Ta2NbSi6 [C222]
functional: TPSS
density of electronic states g(E) within roughly 0.2 eV on either side of the Fermi level: 0.358 states/eV per atom

WReS4 [P-6m2], on the lattice of TiReS4
functional: LDA
density of electronic states g(E) within roughly 0.2 eV on either side of the Fermi level: 0.491 states/eV per atom

SnRuAs2 [R3m], at 2 GPa
functional: WC
density of electronic states g(E) within roughly 0.2 eV on either side of the Fermi level: 0.571 states/eV per atom
mean Fermi velocity ⟨v_F⟩: 4.854 10⁵ m/s

B1-MoN
functional: PBEsol
density of electronic states g(E) within roughly 0.2 eV on either side of the Fermi level: 0.850 states/eV per atom
mean Fermi velocity ⟨v_F⟩: 6.023 10⁵ m/s

Pb2SiGe3 [P3m1], +1% biaxial strain in the (0001) plane
functional: PBE
density of electronic states g(E) within roughly 0.2 eV on either side of the Fermi level: 0.171 states/eV per atom
mean in-plane normal stress in the tension-positive convention: 0.790 GPa

ThCr2Si2-type SrPd2Sb2 [I4/mmm], +0.75% biaxial strain in the (001) plane
functional: r²SCAN
density of electronic states g(E) within roughly 0.2 eV on either side of the Fermi level: 0.355 states/eV per atom

NbRhCoAg [Pmmm]
functional: WC
density of electronic states g(E) within roughly 0.2 eV on either side of the Fermi level: 0.245 states/eV per atom
mean Fermi velocity ⟨v_F⟩: 3.768 10⁵ m/s

BaCdSn2 [Amm2]
functional: PBE
density of electronic states g(E) within roughly 0.2 eV on either side of the Fermi level: 0.441 states/eV per atom
mean Fermi velocity ⟨v_F⟩: 6.024 10⁵ m/s

ScVSe2Te2 [P-6m2]
functional: rVV10
density of electronic states g(E) within roughly 0.2 eV on either side of the Fermi level: 0.649 states/eV per atom
spin polarization P close to the Fermi level: -3.27 %
largest local magnetic moment (spin contribution): 1.001 Bohr magnetons

CuTi [Pm-3m], on the lattice of CuZr
functional: PBEsol
remark: doubtful
density of electronic states g(E) within roughly 0.2 eV on either side of the Fermi level: 0.883 states/eV per atom
spin polarization P close to the Fermi level: 1.50 %

Hf2VCN2 [P3m1], on the lattice of Ti2VCN2
functional: PBE
density of electronic states g(E) within roughly 0.2 eV on either side of the Fermi level: 0.341 states/eV per atom
directionally averaged bare plasma frequency: 5.460 eV
intraband plasma frequency ω_p (E ∥ ab): 5.519 eV
ω_p ∥ c: 5.342 eV
orientationally averaged ρλ figure of merit: 9.883 10⁻¹⁶ Ω m²
basal-plane resistivity scaling figure of merit (ρ_0λ): 9.183 10⁻¹⁶ Ω m²

MgLaTl [P-62m], -0.8% uniaxial strain along [11-20]
functional: PBEsol
remark: doubtful
density of electronic states g(E) within roughly 0.2 eV on either side of the Fermi level: 0.260 states/eV per atom

Mo3Al [Fm-3m]
functional: PBE
density of electronic states g(E) within roughly 0.2 eV on either side of the Fermi level: 0.849 states/eV per atom
mean Fermi velocity ⟨v_F⟩: 4.353 10⁵ m/s
arithmetic mean of the Voigt and Reuss shear moduli: 63.98 GPa
aggregate Young's modulus Y (VRH): 174.6 GPa
elastic modulus C11: 258.1 GPa
elastic modulus C12: 193.5 GPa

Au4InAg [R3], +2% biaxial strain in the (0001) plane
functional: AM05
density of electronic states g(E) within roughly 0.2 eV on either side of the Fermi level: 0.320 states/eV per atom

TiCrAlC [P63mc]
functional: PBE
density of electronic states g(E) within roughly 0.2 eV on either side of the Fermi level: 0.582 states/eV per atom

A15 V3Si
functional: LDA
density of electronic states g(E) within roughly 0.2 eV on either side of the Fermi level: 1.552 states/eV per atom